Computed values

Bi3Ni4ScO12 [P1]
functional: r²SCAN+U+rVV10
mass per unit volume: 8.23 g/cm^3
ΔE vs. competing phases: 40 meV per atom

TaMo2B2 [Cmmm]
functional: DFT (r2SCAN)
mass per unit volume: 11.16 g/cm^3
ΔE vs. competing phases: 20 meV per atom
cohesive energy E_c: 6.89 eV atom⁻¹
N(E_F): 0.40 per eV per atom